Q: What does r2SCAN meta-GGA give for PbZnSeTe (Cc) (remark: doubtful: this method may have relaxed the cell to another structure than the given one)?
A: The orientationally averaged effective hole mass (harmonic average) is 0.492 m₀, the polycrystalline shear modulus in the Voigt-Reuss-Hill approximation is 10.73 GPa and the VRH-averaged elastic modulus E is 28.79 GPa.

Q: What does OFR2 give for tetragonal Ba$_{4}$Hf$_{3}$O$_{10}$ (#139) (remark: doubtful)?
A: The orientationally averaged effective hole mass (harmonic average) is 1.442 m₀.

Q: What does rev-vdW-DF2 give for rhombohedral Sc$_{2}$Se$_{3}$ (#166)?
A: The orientationally averaged effective hole mass (harmonic average) is 0.692 m₀, the polycrystalline shear modulus in the Voigt-Reuss-Hill approximation is 21.00 GPa, the VRH-averaged elastic modulus E is 52.55 GPa, the C11 is 99.67 GPa and the C12 is 24.49 GPa.

Q: What does vdW-DF2 give for Sc3HF2Br3I3 (Cm) (remark: doubtful)?
A: The orientationally averaged effective hole mass (harmonic average) is 0.757 m₀.

Q: What does mTASK give for Ba4AsBr2Cl3 (Imm2, #44) (remark: doubtful)?
A: The orientationally averaged effective hole mass (harmonic average) is 1.457 m₀.

Task: estimate the r2SCAN meta-GGA result for monoclinic SrSnS$_{2}$ (#11).
Answer: orientationally averaged effective hole mass (harmonic average) 0.580 m₀, polycrystalline shear modulus in the Voigt-Reuss-Hill approximation 20.97 GPa, VRH-averaged elastic modulus E 53.95 GPa, Poisson's ratio ν$_{H}$ in the Hill approximation 0.286 and longitudinal wave velocity of the polycrystalline aggregate 4.084 km/s

Task: estimate the DFT (PBEsol) result for monoclinic Ba$_{2}$Y$_{2}$O$_{5}$ (#12) (remark: doubtful: two programs disagree under PBEsol).
Answer: orientationally averaged effective hole mass (harmonic average) 1.320 m₀

Q: What does AM05 give for stannite-type Ag2ZnGeS4?
A: The orientationally averaged effective hole mass (harmonic average) is 0.307 m₀.

Q: What does DFT (PBEsol) give for orthorhombic BaMg$_{2}$S$_{3}$ (#71)?
A: The orientationally averaged effective hole mass (harmonic average) is 0.487 m₀.

Q: What does r2SCAN+D3(BJ) give for CdZn3O4 (Pmm2)?
A: The orientationally averaged effective hole mass (harmonic average) is 0.383 m₀.

Task: estimate the DFT-LDA result for CsYIn2I6 (R3).
Answer: orientationally averaged effective hole mass (harmonic average) 0.523 m₀

Q: What does PBEsol+SOC give for trigonal MgSnTe$_{2}$ (#156)?
A: The orientationally averaged effective hole mass (harmonic average) is 0.432 m₀.

Task: estimate the r2SCAN meta-GGA result for trigonal AlB$_{2}$P$_{2}$Sb (#156).
Answer: orientationally averaged effective hole mass (harmonic average) 0.277 m₀

Q: What does DFT-LDA give for tetragonal SrAg$_{2}$S$_{2}$ (#139) (remark: doubtful)?
A: The orientationally averaged effective hole mass (harmonic average) is 1.142 m₀.

Task: estimate the rev-vdW-DF2 result for monoclinic Hf$_{2}$Sn$_{2}$Se$_{5}$S$_{3}$ (#8) (remark: doubtful).
Answer: orientationally averaged effective hole mass (harmonic average) 0.850 m₀

Task: estimate the r2SCAN meta-GGA result for tetragonal MgTl$_{2}$Se$_{4}$ (#111).
Answer: orientationally averaged effective hole mass (harmonic average) 0.253 m₀